First-principles data

According to DFT-HSE06, AgCuZn2 (space group #123) has a theoretical energy band gap of 0.00 eV.

According to DD-RSH-CAM, MgCd2STe2 (space group #156) has a theoretical energy band gap of 1.99 eV.

According to OFR2, Ti2NbCoIr2Al6 (space group #38) has a theoretical energy band gap of 0.00 eV.

At the DFT-HSE06 level, Al7P4Sb3 (space group R3m) (on the lattice of Ga7P4Sb3) shows a theoretical energy band gap of 0.81 eV.

According to DD-RSH-CAM, Li2SnF6 (space group P-31m) has a theoretical energy band gap of 12.33 eV.

According to PBEsol+DMFT, Mn2NiAl3 (space group #123) has a theoretical energy band gap of 0.00 eV.

At the DFT-HSE06 level, AlPOSe3 (space group #1) shows a theoretical energy band gap of 2.98 eV.

According to DFT-HSE06, CuGaCl4 (space group #82) (under biaxial strain of +2% in the (001) plane) has a theoretical energy band gap of 3.92 eV.

According to DFT-r2SCAN, Rh2CuAl4 (space group P4/mmm) has a theoretical energy band gap of 0.00 eV.

According to DFT-HSE06, NaLiZrSe3 (space group #12) (under biaxial strain of -0.8% in the (001) plane) has a theoretical energy band gap of 1.79 eV.

At the r2SCAN50 level, AlGaSnI6 (space group #146) (ε = +1% along [1-100], all other strain components zero) shows a theoretical energy band gap of 4.95 eV.

At the optB88-vdW level, Ir6Zn3AlGa2 (space group #71) shows a theoretical energy band gap of 0.00 eV.

At the rev-vdW-DF2 level, AlTe (space group #166) (+1.5% (0001) biaxial strain, out-of-plane dimension fixed) shows a theoretical energy band gap of 0.83 eV.

At the DFT-r2SCAN level, BaZn2 (space group P6/mmm) shows a theoretical energy band gap of 0.00 eV.

At the DFT-PBEsol level, MgHfSiO5 (space group #15) shows a theoretical energy band gap of 4.25 eV.

At the DFT-PBEsol level, chalcopyrite CuAlSe2 (space group I-42d) (+1.5% uniaxial strain along [110]) shows a theoretical energy band gap of 0.89 eV. In the lab, unstrained CuAlSe2 (I-42d) shows a band gap of 2.67 eV (direct).